DFT results

CsRbCdNiF6 (space group F-43m, cubic) (alternating spin-up and spin-down (001) planes) was studied in r2SCAN meta-GGA, where its volume equals 15.6 Å³ per atom.
TaMo3SSe7 (space group Pm, monoclinic) was studied in rev-vdW-DF2, where its formation energy equals -0.75 eV per atom.